Computed values

At the DFT (LDA) level, a sheet of VSn3S3Se5 (space group Pm) (1 layer) shows a magnetic moment of 0.0 μB per atom.

According to DFT-r2SCAN, Ta3Mo2Fe (space group P4/mmm) has a magnetic moment of 0.2 μB per atom.

At the DFT-HSE06 level, ZrScCo4Al2 (space group P4/mmm) shows a magnetic moment of 0.6 μB per atom.

At the DFT-PBEsol level, the (11-20) surface plane of Fe5Pt (space group R-3m) (film 5.8 angstroms in thickness) (remark: not the ground state) shows a magnetic moment of 2.4 μB per atom.